Computed values

Q: What does DFT-r2SCAN give for an O atom (bonded to 1 In, 1 Ga and 2 Zn; 2.55 Å from the defect) at interstitial H (charge -1; as H on metal; nearest metals Zn at 1.8 Å, Zn at 2.0 Å, Ga at 2.0 Å, Ga at 2.8 Å and Zn at 3.1 Å) in InGaZnO$_{4}$ quenched into the amorphous state at 3 K ps⁻¹ (remark: not checked against measurements; a learned potential made the glass; usually not the lowest form at this charge; without the cell's charged background, about 0.2 eV higher per unit of positive charge; with the core hole its sign may differ)?
A: The O 1s BE shift (initial state only) vs. mean O BE of the defect-free film is -0.28 eV and the O 1s BE shift (initial state only, same atom, defective minus pristine) is -0.39 eV.